Calculated properties

Calculations on Pb2Sc2O5 (C2/m) with r2SCAN+rVV10 (remark: doubtful: it includes the strain energy of another functional's geometry) yield a formation energy of -2.63 eV per atom.

Calculations on TbPtAs (F-43m) with BEEF-vdW yield a formation energy of -1.03 eV per atom.